Simulation summary

## MgCd₃Zn₂O₆ (magnesium cadmium zinc oxide) [P3m1]
HSEsol results
calculated widest gap near the Fermi level: 1.347 eV
calculated gap between filled and empty levels: 1.347 eV

## Ti₂NbTa₂C₅ (titanium niobium tantalum carbide) [R3m], substitutional tungsten impurity at the titanium site (WTi) (site 1 of 2), 25% W
PBEsol results
lattice constant a: 3.110 Å
lattice constant c: 37.98 Å
mean distance from the doped site to its 6 nearest neighbours: 2.178 Å
change in volume per atom: 0.271 %